First-principles data

cobalt platinum telluride Co2PtTe4 in I4_1/amd, selenium at the tellurium position, 1/16 substitution / HSE06 / DOS within ~0.4 eV of EF 0.307 states/eV per atom
Lu2GeSiO7 in Cm, neutral oxygen-site vacancy (site 1 of 5), 33-atom cell, μi = μi(pure element) / PBEsol+D3(BJ) (remark: doubtful: it includes the strain energy of another functional's geometry) / defect formation enthalpy ΔHf 3.92 eV
scandium hafnium niobium oxide ScHf2NbO8 in C2, nitrogen at the oxygen position (4-fold site), 1/16 substitution / SevenNet-0 (machine-learned potential) / substitution energy 4.65 eV
AgZnPO4 in I-4, tin at the phosphorus position, 1/5 substitution / SevenNet-0 (machine-learned potential) / substitution energy 4.97 eV